DFT results

cubic AlGa<sub>7</sub>As<sub>8</sub> (space group F-43m), Sr<sub>Al</sub>, chemically ordered alloy
functional: HSE06
remark: this charge state isn't settled
nearest-neighbour Sr–As distance, charge state +1: 2.82 angstrom
off-center displacement of Sr (charge state +1): 1.04 angstrom